First-principles data

Within PBEsol, the P21/c monoclinic phase of Hf₀.₇₅Zr₀.₂₅O₂ with Ba dopants at 3.12% of cation sites and charge-neutralizing O vacancies at 1.56% of sites (zero pressure, one Hf₂₃Zr₈BaO₆₃ SQS) (remark: not checked against measurements) is found to have a shortest pseudocubic lattice parameter of 5.106 Å, a length of the middle pseudocubic axis of 5.212 Å and a longest edge of the pseudocubic cell of 5.283 Å.
HfO₂ in the tetragonal P42/nmc phase with 3.12% anion-site N substitution and compensating vacancies on 1.56% of the O sites (epitaxially matched to polar-phase (111) at +2% in-plane biaxial strain, oriented to minimize its own energy, Hf₃₂O₆₁N₂ cell) was studied in LDA (remark: not checked against measurements; the tetragonal cell is distorted, and is tetragonal only on average), where its shortest pseudocubic lattice parameter equals 5.026 Å, its length of the middle pseudocubic axis equals 5.060 Å and its longest edge of the pseudocubic cell equals 5.127 Å.
Within PBEsol, the P21/c monoclinic phase of Hf₀.₅Zr₀.₅O₂ with Ba dopants at 3.12% of cation sites and charge-neutralizing O vacancies at 1.56% of sites (εxx = εyy = +3% referred to the polar phase's (001) plane, this phase's own lowest-energy orientation, one SQS realization, Zr₁₆Hf₁₅BaO₆₃) (remark: not checked against measurements) is found to have a shortest pseudocubic lattice parameter of 5.105 Å, a length of the middle pseudocubic axis of 5.188 Å and a longest edge of the pseudocubic cell of 5.420 Å.
tetragonal (P42/nmc) Hf0.5Zr0.5O2 with Al on 6.25% of the cation sites and W on 3.12% of the cation sites (stress-free, one quasi-random Zr15Hf14Al2WO64 cell) was studied in LDA (remark: not checked against measurements; the tetragonal cell is distorted, and is tetragonal only on average), where its shortest pseudocubic lattice parameter equals 5.005 Å, its length of the middle pseudocubic axis equals 5.010 Å and its longest edge of the pseudocubic cell equals 5.149 Å.
P42/nmc-phase ZrO₂ with 12.5% Al and 6.25% Ti cation substitution, compensated by vacancies on 3.12% of the O sites (zero pressure, one Zr₂₆Al₄Ti₂O₆₂ SQS) was studied in HSE06 (remark: not checked against measurements; the tetragonal cell is distorted, and is tetragonal only on average), where its shortest pseudocubic lattice parameter equals 5.040 Å, its length of the middle pseudocubic axis equals 5.057 Å and its longest edge of the pseudocubic cell equals 5.237 Å.
Within r2SCAN+rVV10, Ge-doped antipolar orthorhombic Pbca ZrO₂ with 18.8% of the cation sites occupied by Ge (zero pressure, one Zr₂₆Ge₆O₆₄ SQS) (remark: not checked against measurements) is found to have a shortest pseudocubic lattice parameter of 5.011 Å, a length of the middle pseudocubic axis of 5.080 Å and a longest edge of the pseudocubic cell of 5.173 Å.
Ga/Ta-codoped ZrO₂ in the antipolar Pbca phase, 12.5 cation% Ga and 12.5 cation% Ta (zero pressure, one Zr₂₄Ga₄Ta₄O₆₄ SQS) was studied in r2SCAN+rVV10 (remark: not checked against measurements), where its shortest pseudocubic lattice parameter equals 4.978 Å, its length of the middle pseudocubic axis equals 5.041 Å and its longest edge of the pseudocubic cell equals 5.200 Å.
ZrO₂ in the tetragonal P42/nmc phase with 6.25% cerium substitution on the cation sublattice (εxx = εyy = +2% referred to the polar phase's (111) plane, this phase's own lowest-energy orientation, one SQS realization, Zr₃₀Ce₂O₆₄) was studied in LDA (remark: not checked against measurements; the tetragonal cell is distorted, and is tetragonal only on average), where its shortest pseudocubic lattice parameter equals 5.088 Å, its length of the middle pseudocubic axis equals 5.093 Å and its longest edge of the pseudocubic cell equals 5.187 Å.
m-phase ZrO₂ (P21/c) with a tellurium content of 6.25% of all cations (zero pressure, one Zr₃₀Te₂O₆₄ SQS) was studied in LDA (remark: not checked against measurements), where its shortest pseudocubic lattice parameter equals 5.109 Å, its length of the middle pseudocubic axis equals 5.182 Å and its longest edge of the pseudocubic cell equals 5.277 Å.
Within r2SCAN, the P21/c monoclinic phase of HfO₂ with Sr dopants at 3.12% of cation sites and charge-neutralizing O vacancies at 1.56% of sites (εxx = εyy = 0% referred to the polar phase's (001) plane, this phase's own lowest-energy orientation, one SQS realization, Hf₃₁SrO₆₃) (remark: not checked against measurements) is found to have a shortest pseudocubic lattice parameter of 5.035 Å, a length of the middle pseudocubic axis of 5.259 Å and a longest edge of the pseudocubic cell of 5.290 Å.
t-phase HfO₂ (P42/nmc) with 6.25% Er (cation-site basis) and 1.56% compensating O vacancies (O-site basis) (zero pressure, one Hf₃₀Er₂O₆₃ SQS) was studied in LDA (remark: not checked against measurements), where its shortest pseudocubic lattice parameter equals 5.018 Å, its length of the middle pseudocubic axis equals 5.027 Å and its longest edge of the pseudocubic cell equals 5.082 Å.
tetragonal (P42/nmc) Hf0.5Zr0.5O2 with Y on 6.25% of the cation sites and compensating vacancies on 1.56% of the O sites (clamped to the polar phase's (001) plane at -1% biaxial strain, in its own lowest orientation, one quasi-random Hf15Zr15Y2O63 cell) was studied in r2SCAN (remark: not checked against measurements), where its shortest pseudocubic lattice parameter equals 5.016 Å, its length of the middle pseudocubic axis equals 5.118 Å and its longest edge of the pseudocubic cell equals 5.225 Å.